1. Ba8V7O22 in C2/m, monoclinic, temp. 600 K: r²SCAN+U phonon frequency below which 50% of the heat is carried for a grain size of 100 nm 57 cm-1, phonon frequency below which 90% of the heat is carried for a grain size of 100 nm 370 cm-1
2. BaCuInSe3 in Cmcm: r²SCAN+rVV10 square root of the a-axis mean-square displacement of Ba at 298 K 0.096 angstrom, square root of the b-axis mean-square displacement of Ba at 298 K 0.113 angstrom, rms thermal displacement of Ba atoms parallel to c at 298 K 0.135 angstrom, square root of the a-axis mean-square displacement of Cu at 298 K 0.127 angstrom, square root of the b-axis mean-square displacement of Cu at 298 K 0.135 angstrom, rms thermal displacement of Cu atoms parallel to c at 298 K 0.129 angstrom